First-principles data

MoO2Cl2 on GaN(0001) covered by F at three-quarters of a monolayer, counted per top Ga atom, adsorbed as the whole molecule, 0.95 per square nanometre | rev-vdW-DF2//r²SCAN+rVV10 (remark: not checked against measurements; the slab has an unscreened polarization field; a bond of the surface opens) | adsorption energy, defined as E(adsorbate/surface) − E(surface) − E(free adsorbate) -1.71 eV
CoCp(CO)2 adsorbed on bare In0.5Ga0.5As(110), adsorbed as the whole molecule, 0.69 per square nanometre | ωB97M-V//r²SCAN+rVV10 (remark: the same calculation in r2SCAN+rVV10 missed its lab check; the alloy is an ordered stand-in) | adsorption energy, defined as E(adsorbate/surface) − E(surface) − E(free adsorbate) -1.00 eV
Ru(CH2CHCHCH2)(PhEt) adsorbed on Ru(0001) precovered with 5.0 O per nm², 1.59 nm² cell, PhEt: ethylbenzene | rev-vdW-DF2 (remark: this method missed its lab check on clean surfaces; a pose with a barely broken bond is lower; an adsorbed state may be short-lived) | energy of adsorption (negative = exothermic) -2.63 eV
HfCp(NMe2)3 adsorbed on bare Rh(111), coverage 1.01 per nm², intact | r²SCAN+rVV10 (remark: this method missed its lab check; partly dissociated, with a bond stretched by over 18%) | adsorption energy, defined as E(adsorbate/surface) − E(surface) − E(free adsorbate) -3.91 eV
Mo(PF3)6 adsorbed on Mo(110) precovered with 4.6 H per nm², 1.75 nm² cell | optB88-vdW//rev-vdW-DF2 (remark: the same calculation in rev-vdW-DF2 missed its lab check on clean surfaces; a ligand is bound by another atom than usual) | energy of adsorption (negative = exothermic) -0.91 eV
MoO2Cl2 adsorbed on H-terminated diamond(111) (one H per surface C), adsorbed as the whole molecule, 1.14 per square nanometre | HSE06-D3//r²SCAN+rVV10 (remark: not checked against measurements; the gap nearly closes, so it's sensitive to the cell and method) | adsorption energy, defined as E(adsorbate/surface) − E(surface) − E(free adsorbate) -0.46 eV
O3 adsorbate on pristine zb ZnS(110), no passivation, adsorbed as the whole molecule, 0.82 per square nanometre | HSE06-D3//r²SCAN+rVV10 (remark: the same calculation in r2SCAN+rVV10 missed its lab check; at best metastable, as a reacted form is lower in r2SCAN+rVV10) | adsorption energy, defined as E(adsorbate/surface) − E(surface) − E(free adsorbate) -0.49 eV
RuCp2 adsorbed on bare amorphous HfO2, adsorbed as the whole molecule, 0.84 per square nanometre | rev-vdW-DF2//r²SCAN+rVV10 (remark: not checked against measurements; one small patch, and a learned potential made the glass) | adsorption energy, defined as E(adsorbate/surface) − E(surface) − E(free adsorbate) -0.94 eV
TaBr5 on TaSi2(10-12) with Si termination and an H precoverage of 13.8 per nm², slab cell with a surface area of 1.53 nm² | rev-vdW-DF2 (remark: this method missed its lab check on clean surfaces; it may split as it lands) | energy of adsorption (negative = exothermic) -1.08 eV
O2 on clean anatase TiO2(001), adsorbed as the whole molecule, 0.78 per square nanometre | HSE06-D3//r²SCAN+rVV10 (remark: not checked against measurements; the real surface's reconstruction is left out; the surface is metastable, as it has a lower form) | adsorption energy, defined as E(adsorbate/surface) − E(surface) − E(free adsorbate) -0.12 eV
SiH2Cl2 adsorbed on Si-terminated NiSi2(111) precovered with 15.6 Si per nm², 1.15 nm² cell | RPBE//rev-vdW-DF2 (remark: the same calculation in rev-vdW-DF2 missed its lab check on clean surfaces) | energy of adsorption (negative = exothermic) 0.20 eV | change in adsorption energy relative to the clean surface (positive = weaker binding) 0.01 eV
SiMe3(NHSiMe3) adsorbed on Si0.5Ge0.5(100)-(2×1), with one Cl on each dimer atom, adsorbed as the whole molecule, 0.82 per square nanometre | rev-vdW-DF2//r²SCAN+rVV10 (remark: not checked against measurements; one random arrangement of the alloy) | adsorption energy, defined as E(adsorbate/surface) − E(surface) − E(free adsorbate) -0.46 eV
Nb(CH3)3Cl2 on NbSi2(10-12) with Si termination and an I precoverage of 5.2 per nm², slab cell with a surface area of 1.53 nm² | r²SCAN+rVV10//rev-vdW-DF2 (remark: the same calculation in rev-vdW-DF2 missed its lab check on clean surfaces) | energy of adsorption (negative = exothermic) -0.69 eV
CH2CNH/Pt(111) | optB88-vdW//rev-vdW-DF2 (remark: the same calculation in rev-vdW-DF2 missed its lab check) | energy of adsorption (negative = exothermic) -1.90 eV | ΔE_form with CH4, NH3 and H2 gases as the energy reference 2.33 eV
SiH3N(CH3)2(ads) on TiSi2(111) (C54 phase, Si termination) with a precoverage of 8.8 Si/nm², slab cell with a surface area of 1.36 nm² | rev-vdW-DF2 (remark: this method missed its lab check on clean surfaces) | energy of adsorption (negative = exothermic) -0.88 eV
Sn(NMe2)4 adsorbed on Ge(100)-(2×1), with one OH and one H on each dimer, and every OH on the same side of the row, adsorbed as the whole molecule, 0.78 per square nanometre | r²SCAN+rVV10 (remark: not checked against measurements; at best metastable, as a reacted form is lower in r2SCAN+rVV10) | adsorption energy, defined as E(adsorbate/surface) − E(surface) − E(free adsorbate) -1.16 eV
CH3-precovered (5.4 nm⁻²), Si-terminated CoSi2(111) with adsorbed CH4, slab cell with a surface area of 1.12 nm² | RPBE//rev-vdW-DF2 (remark: the same calculation in rev-vdW-DF2 missed its lab check on clean surfaces; the surface itself rearranges) | energy of adsorption (negative = exothermic) 0.09 eV | change in adsorption energy relative to the clean surface (positive = weaker binding) 0.04 eV
C2H5-precovered (5.0 nm⁻²), Al-terminated Al3Ti(110) with adsorbed Al(C2H5)3, slab cell with a surface area of 1.4 nm² | RPBE//rev-vdW-DF2 (remark: the same calculation in rev-vdW-DF2 missed its lab check on clean surfaces; it may split as it lands) | energy of adsorption (negative = exothermic) 0.30 eV
HfCp(NMe2)3 adsorbed on bare InP(110), adsorbed as the whole molecule, 0.68 per square nanometre | r²SCAN+rVV10 (remark: this method missed its lab check) | adsorption energy, defined as E(adsorbate/surface) − E(surface) − E(free adsorbate) -1.41 eV
GaMe3 adsorbed on bare monoclinic ZrO2(001), coverage 0.93 per nm², intact | RPBE-D3//r²SCAN+rVV10 (remark: not checked against measurements; the surface is metastable, as it has a lower form) | adsorption energy, defined as E(adsorbate/surface) − E(surface) − E(free adsorbate) -1.08 eV
SiH3(NMe2) adsorbed on amorphous Si3N4 with 4.3 F and 4.3 NH per nm², adsorbed as the whole molecule, 0.86 per square nanometre | RPBE-D3//r²SCAN+rVV10 (remark: not checked against measurements; one small patch, and a learned potential made the glass; the surface is metastable, as it has a lower form) | adsorption energy, defined as E(adsorbate/surface) − E(surface) − E(free adsorbate) -0.66 eV
BCl3 adsorbed on F-terminated Si(111), with one F on each top Si atom, adsorbed as the whole molecule, 0.87 per square nanometre | ωB97M-V//r²SCAN+rVV10 (remark: not checked against measurements; an idealized termination; at best metastable, as a reacted form is lower in r2SCAN+rVV10) | adsorption energy, defined as E(adsorbate/surface) − E(surface) − E(free adsorbate) -0.25 eV
EtSH adsorbed on fluorinated bixbyite In2O3(111), with 10.1 F per nm², adsorbed as the whole molecule, 0.56 per square nanometre | RPBE-D3//r²SCAN+rVV10 (remark: not checked against measurements; one of several forms of this termination) | adsorption energy, defined as E(adsorbate/surface) − E(surface) − E(free adsorbate) -1.09 eV
MoCl5 adsorbed at the bare (110) facet of GaAs, adsorbed as the whole molecule, 0.74 per square nanometre | r²SCAN+rVV10 (remark: this method missed its lab check; partly dissociated, with a bond stretched by over 18%) | adsorption energy, defined as E(adsorbate/surface) − E(surface) − E(free adsorbate) -2.14 eV